First-principles data

- SnSiO4 [F-43m]: GW (G₀W₀@HSE06) calculated band-gap energy 7.1 eV
- Ga<sub>2</sub>B<sub>2</sub>N<sub>3</sub>P [R3m, #160]: r2SCAN meta-GGA calculated minimum direct energy gap 1.083 eV
- W<sub>3</sub>Ti<sub>2</sub>Ta<sub>3</sub> [Immm, #71], -0.8% axial strain in the [001] direction: r2SCAN+SOC density of states within about 0.2 eV of the Fermi energy 0.993 states/eV per atom
- MoGe<sub>2</sub> [P6<sub>2</sub>22, #180], +0.75% biaxial strain parallel to (0001): r2SCAN meta-GGA relative change in the (0001) interplanar spacing -0.456 %
- Nb<sub>2</sub>CuLaO<sub>7</sub>Cl [P4/mmm, #123]: r2SCAN meta-GGA magnetic moment per atom 0.1 Bohr magnetons per atom
- TaMnPd6 [P4/mmm]: HSE06 hybrid DFT magnetic moment per atom 0.6 Bohr magnetons per atom
- güggenite (Cu<sub>2</sub>MgO<sub>3</sub>): r2SCAN meta-GGA maximum distance from Cu to its first-shell neighbors 2.020 Å
- Zn<sub>4</sub>SSe<sub>3</sub> [Amm2, #38]: LMBJ effective mass of electrons 0.22 m0
- CuNb<sub>7</sub> [I4/mmm, #139]: DFT (PBEsol) average volume per atom 17 Å³ per atom
- Ir<sub>6</sub>Ru<sub>2</sub>Cr [C2/m, #12], +0.8% biaxial strain parallel to (001): r2SCAN meta-GGA density of states within about 0.2 eV of the Fermi energy 0.879 states/eV per atom, energy difference ΔE with respect to the unstrained lattice 3.920 meV/atom, avg. in-plane stress (+ = tension) 5.518 GPa
- TiMg<sub>8</sub>Si<sub>3</sub>O<sub>16</sub> [Pm, #6]: r2SCAN meta-GGA average volume per atom 10 Å³ per atom
- Ni<sub>12</sub>PtFe<sub>3</sub> [P4/mmm, #123]: DFT (PBEsol) (remark: without LO-TO splitting) ω<sub>max</sub>(Γ) 291 1/cm